Simulation summary

[r²SCAN] LiBaMnSb2 (I-4m2): density = 5.38 g/cm³, decomposition energy (negative if stable) = 38 meV/atom, E_coh = 3.20 eV per atom, density of states at the Fermi level = 0.20 per eV per atom
[r²SCAN+U+rVV10] BeCrF4 (C2/c): density = 3.01 g/cm³, decomposition energy (negative if stable) = 57 meV/atom
[r²SCAN+rVV10] PbGe10Te6 (R-3m, #166): average volume per atom = 26.7 Å^3/atom
[r²SCAN] perovskite MnVO3: density = 4.72 g/cm³, decomposition energy (negative if stable) = 39 meV/atom, E_coh = 5.64 eV per atom